Calculations on FePt₂Ni in Pmmm, orthorhombic with DFT (PBE) yield a density of states within about 0.2 eV of the Fermi level of 1.048 states/eV per atom, a mean Fermi velocity of 3.184 10⁵ m/s, a spin polarisation near the Fermi level of -30.95 % and a largest spin moment on one atom of 2.985 μB.
Calculations on TiAl3-type Pd₃In in I4/mmm, tetragonal with DFT (PBE) (remark: doubtful) yield a density of states within about 0.2 eV of the Fermi level of 0.410 states/eV per atom.
With DFT (PBE), we obtain for the MgLuLi₂ (1 1 0) surface in Fm3̄m, cubic (film 10.0 angstroms in thickness) a density of states within about 0.2 eV of the Fermi level of 0.974 states/eV per atom.
Calculations on the FeNiAs₄ (112̄0) surface in R3̄m, rhombohedral (film 8.2 angstroms in thickness) with DFT (PBEsol) (remark: doubtful) yield a density of states within about 0.2 eV of the Fermi level of 0.619 states/eV per atom.
Calculations on the (0001) surface of Cs in P63/mmc (4.4 Å film) with DFT (PBE) yield a density of states within about 0.2 eV of the Fermi level of 1.106 states/eV per atom.
Calculations on NiFe in C2/m, monoclinic with DFT (PBE) yield a density of states within about 0.2 eV of the Fermi level of 0.863 states/eV per atom, a mean Fermi velocity of 3.041 10⁵ m/s, a spin polarisation near the Fermi level of -63.12 % and a largest spin moment on one atom of 2.642 μB. Experiment gives Fe0.5Ni0.5 (alloy, Fm-3m) an ordered moment of 2.54 μB (single crystal, for Fe, 300 K, disordered, neutron scattering).
With DFT (PBEsol), we obtain for the (001) surface of C54 TiGe2 in Fddd (6.6 Å film) a density of states within about 0.2 eV of the Fermi level of 1.031 states/eV per atom.
Calculations on the WGeSi (1 1 0) surface in I4mm, tetragonal (film 18.4 angstroms in thickness) with DFT (PBE) yield a density of states within about 0.2 eV of the Fermi level of 0.482 states/eV per atom.
Calculations on NbMoWS₆ in P1, triclinic with PBE+D3(BJ) yield a density of states within about 0.2 eV of the Fermi level of 0.360 states/eV per atom.
With DFT (PBEsol), we obtain for CeTiS₂ in R3̄m, rhombohedral (remark: doubtful) a density of states within about 0.2 eV of the Fermi level of 1.439 states/eV per atom.
With DFT (PBE), we obtain for the ordered W₀.₅Mo₀.₅Ge₀.₅Si₁.₅ (0 1 0) surface in Amm2, orthorhombic (film 4.6 angstroms in thickness) (remark: doubtful) a density of states within about 0.2 eV of the Fermi level of 0.716 states/eV per atom.
With DFT (PBE), we obtain for the Si₂CGe (112̄0) surface in R3m, rhombohedral (film 7.1 angstroms in thickness) a density of states within about 0.2 eV of the Fermi level of 0.194 states/eV per atom.
With DFT (PBE), we obtain for the D019 Ti₃In (0001) surface (film 7.1 angstroms in thickness) a density of states within about 0.2 eV of the Fermi level of 2.215 states/eV per atom.
Calculations on a (11-20) film of Sc2Al (about 7 Å thick, with Zr for the outermost Sc) with DFT (PBE) yield a density of states within about 0.2 eV of the Fermi level of 1.464 states/eV per atom.
Calculations on the CoNiAl₂ (1 0 0) surface in P2₁, monoclinic (film 13.8 angstroms in thickness) with DFT-LDA yield a density of states within about 0.2 eV of the Fermi level of 0.690 states/eV per atom.
Calculations on the Hf₂Ag (1 0 0) surface in I4/mmm, tetragonal (film 4.8 angstroms in thickness) with DFT (PBE) yield a density of states within about 0.2 eV of the Fermi level of 1.246 states/eV per atom.